Calculated properties

Co(CH3NC(CH3)NCH2)(Me-amd) adsorbed on Al/Co-terminated CoAl(110) (Me-amd: N,N'-dimethylacetamidinate) was studied in rev-vdW-DF2, where its shortest bond from adsorbate N to surface Co equals 1.99 Å, its C-H bond length within the adsorbate equals 1.22 Å, its longest C-N bond length within the adsorbate equals 1.47 Å, its C-C bond length within the adsorbate equals 1.50 Å, its longest Co-N bond length within the adsorbate equals 2.10 Å and its Co-C bond length within the adsorbate equals 2.14 Å.

Within r2SCAN-D4/SMD//B3LYP-D4, the aqueous cleavage of the Si-O bond of Si(OH)2-O in the ring Si(OH)2O(Si(OH)2O)2 (a cluster model of strained SiO2) by water (helped by H3PO4) (3 additional explicit water molecules, 1 M etchant, associative mechanism) (remark: this method missed its lab check; the change with temperature is unreliable) is found to have a log10 of the Eyring rate per bond in s⁻¹ (80 °C, 1 mol/L of etchant) of 2.6 and a log10 of the Eyring rate per bond in s⁻¹ (160 °C, 1 mol/L of etchant) of 2.0.

Within ωB97X-D3(BJ), an intermediate of the gas-phase ligand exchange Ni(CH2CHCH2)Cp + AlH3 → NiHCp + AlH2(CH2CHCH2) (singlet, with both the old and the new bonds) is found to have an entropy at 298 K and 1 bar relative to the separated reactants of -155.3 J/(mol K), a Ni-Al distance (additional bond between the two reactants) of 2.62 Å, a Ni-Al Mayer bond order (additional bond between the two reactants) of 0.28 and a total Hirshfeld charge on the first reactant's atoms of 0.13 e.

the gas-phase reaction GeCl2(C2H4) → GeCl2 + C2H4 was studied in ωB97M(2)//PBE0-D3(BJ) (remark: not checked against measurements; a ligand is only loosely held), where its bond dissociation enthalpy at 298 K equals 22.3 kJ/mol.

Within HSE06 on r2SCAN geometries, an O atom (bonded to 2 Ga and 1 Zn; 2.77 Å from the defect) at interstitial H (charge +1; as a hydroxyl; nearest metals Ga at 2.3 Å, Zn at 2.5 Å, In at 2.6 Å, In at 2.9 Å and Ga at 2.9 Å) in amorphous mixed oxide of indium, gallium and zinc in the atomic proportions 1:3:6 (remark: such values missed their lab check; a learned potential made the glass) is found to have a quadrupole coupling C_Q of ¹⁷O of 5.88 MHz.

The etch step (*Si)2(*SiH)SiH + HF(g) → (*Si)2(*SiH)SiF + H2(g) (HF replacing H) on Si(100)-(2×1), with one H on each dimer atom (1.18 nm² cell) was studied in r2SCAN+rVV10, where its Si-F distance at the transition state (a bond that the reaction forms) equals 2.03 Å, its H-H distance at the transition state (a bond that the reaction forms) equals 0.94 Å, its F-H distance at the transition state (a bond that the reaction breaks) equals 1.27 Å, its Si-H distance at the transition state (a bond that the reaction breaks) equals 1.72 Å and its lower bound on the transition state's imaginary frequency equals 971 cm-1.

the aqueous cleavage of the Ge-Ge bond of Ge(GeH3)(OH)2-GeH3 (a cluster model of germanium) by F⁻ with NH4⁺ (3 further explicit waters, etchant at 1 mol/L, its parts already together, an alternative to the lowest path found, direct path with no adduct) was studied in ωB97M-V/C-PCM//B3LYP-D4 (remark: this method missed its lab check; ωB97M-V's barriers for Ge and SiGe are far above those from measured etch rates), where its Gibbs energy barrier at 25 °C (largest rise from the reactants or any minimum reached first) equals 112.5 kJ/mol.

Within r2SCAN with HSE06 band edges, Ga on Ta's site in ferroelectric LiTaO3 in R3c (with chemical potentials relative to the elements of 0 eV for Ga and 0 eV for Ta) (remark: not checked against measurements) is found to have a formation energy with Fermi level at valence band top (charge -2) of 11.25 eV and a formation energy with Fermi level in mid gap of 5.82 eV.